DFT results

[HSE06 hybrid DFT] Te4V(100) (P4/mcc, No. 124), 6.4 Å thick film: calculated band gap = 0.00 eV
[GGA-PBEsol] InIrO4(110) (I41md, No. 109), 7.0 Å thick film: calculated band gap = 0.00 eV
[MACE-MPA-0 (machine-learned potential)] GeIrSr2(010) (Amm2, No. 38), 11.8 Å thick film: surface energy = 0.66 J m-2
[r2SCAN meta-GGA] CuMgSi (P31m, No. 157), neutral Si-site vacancy (next to 6 Cu and 3 Mg), 27-atom supercell, referenced to the pure elements: formation energy E_f = 0.33 eV
[GGA-PBEsol] inverse Heusler CoFe2Ge, Ti replacing Ge, substitution level 1/8: N(E) within ~0.4 eV of E_F = 0.633 states/eV per atom, spin polarization near the Fermi level = 0.08 %, largest atomic spin magnetic moment = 2.753 μB
[HSE06+D3] Br2Sr2Te (R-3m, No. 166), atomically thin sheet, layer number N = 1: calculated band gap = 3.75 eV
[HSE12s] La3Mn2N5 (Immm, No. 71) (remark: not the ground state): largest atomic spin magnetic moment = 3.277 μB
[HSE06 hybrid DFT] O7SnSr3Ti (I4mm, No. 107): calculated band gap = 3.47 eV
[r²SCAN+rVV10] InGa2AlAs4 (C2): average volume per atom = 23.8 Å³/atom
[r2SCAN meta-GGA] ILa5Sn3 (P63/mcm, No. 193), Te replacing I, substitution level 1/4: N(E) within ~0.4 eV of E_F = 0.773 states/eV per atom
[r2SCAN meta-GGA] AgGe2La2Pd(11-20) (P-6m2, No. 187), 6.6 Å thick film: vacuum work function = 3.77 eV
[HSE06 hybrid DFT] Ag3In (Pmmn, No. 59): calculated band gap = 0.00 eV